HSE06 ΔSCF on r2SCAN+rVV10 geometries gives a surface Ti atom (bonded to 5 O, and to Cl of the adsorbate; 1.6 Å below the adsorbate-free surface's top heavy atom; one of 3 alike) beside intact adsorbed ZrCl4 on hydroxylated (001) surface of anatase TiO2 with 4.7 terminal OH groups per nm² (coverage = 0.78/nm2) (remark: its lab check passed, but had no case like this; the real surface's full reconstruction is left out; its calibration, in a metal, may not carry over; less sure, as electrons probably drifted into a level that the hole pulls down; less sure for a transition metal in a compound) a Ti 2p3/2 core-level binding energy (CLBE, from the surface's pre-adsorption vacuum level, aligned to one measured peak) of 463.68 eV.

RPBE ΔSCF on r2SCAN+rVV10 geometries predicts that a Ti atom (in C9H24N3Ti; bonded to 3 N, and to 2 Si and Ti of the surface) of reacted Ti(NEtMe)4 (split into C9H24N3Ti (on Si and Ti) and C3H8N (on Ti)) on bare, unpassivated (001) surface of the C54 polymorph of TiSi2 (coverage = 0.64/nm2) (remark: its lab check passed, but had no case like this; the thin slab distorts; the surface is metastable, as it has a lower form; its calibration, in a metal, may not carry over; other products may be lower; less sure for a transition metal in a compound) has a Ti 2p3/2 core-level binding energy relative to EF (calibrated against one experimental peak) of 454.72 eV.

RPBE ΔSCF on r2SCAN+rVV10 geometries gives a surface Ti atom (bonded to 5 N, and to N of the adsorbate; 0.2 Å above the adsorbate-free surface's top heavy atom) beside the adsorbed product of the step NH3 → NH2* + H* (NH3 dissociates at a bond to H) on clean (100) surface of TiN (coverage = 0.86/nm2) (remark: its lab check passed, but had no case like this; the program warned about the relaxation's electronic state; its calibration, in a metal, may not carry over; the product may have lower forms) a Ti 2p3/2 core-level binding energy relative to EF (calibrated against one experimental peak) of 455.33 eV.

PBEsol ΔSCF on r2SCAN geometries gives a Ti atom (bonded to 1 C at 1.95 Å and 5 N at 2.08 to 2.21 Å; bonded to the added C; in the electrode's outer plane) at interstitial C (2.1 Å into the monoclinic HfO2(010) from the electrode's outer plane) in a stack of TiN(001)/HfO2(010)/TiN(001) heterostructure with HfO2 in the monoclinic phase (remark: atoms' shifts narrowly missed their lab check; one small model of the interface; the stack has a lower, rebuilt form; includes a wider rearrangement of the stack; atoms move off their sites) a Fermi-level-referenced Ti 2p3/2 binding energy (calibrated with one measured line) of 455.70 eV, a Ti 2p core-level shift relative to the mean binding energy inside the defect-free electrode of 0.18 eV, an initial-state Ti 2p CLS vs. the mean electrode-interior line without the defect of -0.10 eV and a final-state contribution to the Ti 2p core-level shift relative to the mean line inside the electrode without the defect of 0.28 eV.